DFT results

formula & symmetry & case & method & remark & result \\
\hline
4H-SiC & #186 & V_C, on the quasi-cubic site of C, net spin 0 μB at charge 0 and 1 μB at charge -1 & HSE06 & one charge is never the lowest (negative U); the carrier changes its orbital on the way; from an extrapolated curve; such barriers missed their lab check, and real ones can be far lower & classical electron capture barrier at charge 0 from the configuration coordinate diagram 0.02 eV; classical activation energy for hole capture at charge -1, from the CC diagram 2.46 eV \\
monoclinic HfO₂ & - & Na_Hf, net spin 1 μB at charge -2 and 0 μB at charge -3 & HISS & one charge is never the lowest (negative U); the host also self-traps holes; from an extrapolated curve; such barriers missed their lab check, and real ones can be far lower & classical activation energy for hole capture at charge -3, from the CC diagram 0.04 eV \\
wurtzite GaN & P63mc & Li on Ga's site next to interstitial H, net spin 1 μB at charge 0 and 0 μB at charge -1 & HISS & from an extrapolated curve; such barriers missed their lab check, and real ones can be far lower & classical activation energy for hole capture at charge -1, from the CC diagram 0.02 eV \\
β-Si3N4 & P63/m & As on Si's site, net spin 0 μB at charge -1 and 1 μB at charge -2 & HISS & it has rearranged away from the named sites; one charge is never the lowest (negative U); the carrier changes its orbital on the way; from an extrapolated curve; such barriers missed their lab check, and real ones can be far lower & classical electron capture barrier at charge -1 from the configuration coordinate diagram 0.09 eV \\
c-Si & - & Se_Si, net spin 0 μB at charge +2 and 1 μB at charge +1 & r2SCAN & such barriers missed their lab check, and real ones can be far lower & classical activation energy for hole capture at charge +1, from the CC diagram 0.33 eV; nonradiative hole capture barrier in the Marcus approximation, charge state +1 before capture 0.32 eV \\
monoclinic ZnGaInO₄ & #10 & Li_Zn, with its cations ordered, net spin 1 μB at charge 0 and 0 μB at charge -1 & DD-r2SCAN & such barriers missed their lab check, and real ones can be far lower & classical electron capture barrier at charge 0 from the configuration coordinate diagram 0.45 eV \\
alpha-quartz SiO₂ & #154 & (Hᵢ–Hf_Si) defect complex, net spin 0 μB at charge +1 and 1 μB at charge 0 & HISS & one charge is never the lowest (negative U); from an extrapolated curve; such barriers missed their lab check, and real ones can be far lower & classical electron capture barrier at charge +1 from the configuration coordinate diagram 0.16 eV \\
zinc-blende SiGe & - & V_Si, an ordered alloy, net spin 2 μB at charge -2 and 1 μB at charge -3 & HISS & the spin is unsure; one charge would lose its carrier to a band; the carrier changes its orbital on the way; such barriers missed their lab check, and real ones can be far lower & classical electron capture barrier at charge -2 from the configuration coordinate diagram 0.06 eV; Marcus barrier for conduction-band electron capture by the -2 charge state 0.05 eV; nonradiative hole capture barrier in the Marcus approximation, charge state -3 before capture 1.96 eV \\
m-ZrO₂ & - & Fᵢ, net spin 1 μB at charge 0 and 0 μB at charge -1, in a metastable form at charge 0 & DD-r2SCAN & the host also self-traps holes; from an extrapolated curve; such barriers missed their lab check, and real ones can be far lower & classical activation energy for hole capture at charge -1, from the CC diagram 0.01 eV \\